Simulation summary

| compound | symmetry | case | functional | remark | m_e* [m0] | expt. |
|---|---|---|---|---|---|---|
| c-boron monoarsenide | - | under biaxial strain of +1% in the (001) plane | GLLB-SC | - | 0.30 | - |
| rock-salt strontium monoxide | - | under biaxial strain of -0.5% in the (111) plane | PBEsol+D3 | - | 0.48 | unstrained SrO (Fm-3m): electron mass 0.77 m_e (polaron, Hall mobility) |
| orthorhombic B3Sb2As | Imm2 | - | DFT (LDA) | - | 0.30 | - |
| rock-salt rubidium fluoride | Fm-3m | - | DFT-PBE | - | 0.48 | - |
| rhombohedral AlBN2 | R3m | under biaxial strain of +3% in the (0001) plane | MS2 | - | 0.40 | - |
| BN | F-43m | +1% biaxial strain in the (110) plane | mBJ | - | 0.40 | - |
| wurtzite magnesium telluride | - | - | PW91 | - | 0.17 | - |
| CuPt-ordered GaInP2 | - | - | DFT-PBEsol | - | 0.08 | GaInP2 (partially ordered, R3m): electron mass 0.08 m_e (film, from linear shift of interface free-electron to acceptor line in GaAs/GaInP2 heterostructure, magneto-photoluminescence) |
| cubic dimagnesium silicate | Fd-3m | pressure: 7.5 GPa | vdW-DF-C09 | - | 0.39 | - |
| zinc-blende ZnTe | - | +1% uniaxial deformation along [111] | PBE+D3 | - | 0.08 | unstrained ZnTe (F-43m): electron mass 0.12 m_e (average weighted mass) |
| rutile tin(IV) oxide | - | - | revPBE+D3(BJ) | - | 0.14 | electron mass 0.3 m_e (density-of-states) |
| LiF | Fm-3m | - | DFT (LDA) | - | 0.93 | - |
| zinc-blende cadmium(II) telluride | F-43m | under biaxial strain of +1.5% in the (001) plane, other dimensions fixed | PW91 | - | 0.05 | unstrained CdTe (F-43m): electron mass 0.11 m_e (density-of-states) |
| calcite-type cadmium(II) carbonate | - | - | GLLB-SC | - | 0.60 | - |
| NaNCO | R3m | - | LAK | - | 0.60 | - |
| cubic zinc monoselenide | - | +2% [001] uniaxial strain, lateral dimensions fixed | DFT-PBE | - | 0.08 | unstrained ZnSe (F-43m): electron mass 0.16 m_e (298 K, density-of-states) |
| GaAl2P2As | P3m1 | +3% biaxial strain in the (0001) plane | DFT (LDA) | - | 0.12 | - |
| 2H-SnS2 | P-3m1 | - | optB86b-vdW | - | 0.40 | - |
| trigonal magnesium germanium nitride | P3m1 | - | r²SCAN+D3(BJ) | - | 0.16 | - |
| NaCl-type lithium iodide | - | - | DFT-PBEsol | doubtful: the result may have an error that comes from the set-up or the analysis | 0.45 | - |
| zinc-blende gallium monophosphide | - | - | DFT-PBEsol | - | 0.32 | electron mass 0.35 m_e (298 K) |
| omeiite (OsAs2) | Pnnm | - | DFT-PBEsol | doubtful | 0.81 | - |
| trigonal Ag2PbS2 | P-3m1 | - | vdW-DF-C09 | - | 0.14 | - |
| tetragonal GaYN2 | P-4m2 | - | DFT-PBE | - | 0.22 | - |